First-principles data

C-for-Si substitution at the Si-terminated CoSi2(111)/N-terminated TaN(0001) (WC-type) CSL interface, substituting at the most open Si lattice site, areal density one solute per 0.86 nm², 7:12 cell matching, rotation angle 10.9°, TaN in-plane strains of -2.2% and -2.2%
functional: r2SCAN meta-GGA
remark: not checked against measurements; an idealized interface, with no sites tried inside the TaN; a lower structure may exist; the clean interface may be only metastable
segregation energy from a substitutional site in bulk CoSi2 (negative if bound): -0.66 eV

P replacing Co at the Σ11 (113)[1-10] STGB in fluorite-structure CoSi2, area per solute atom of 0.94 nm²
functional: DFT (PBEsol)
remark: not checked against measurements; the solute relaxes over 1 Å off that site
segregation energy from a substitutional site in bulk CoSi2 (negative if bound) (most stable site): -0.28 eV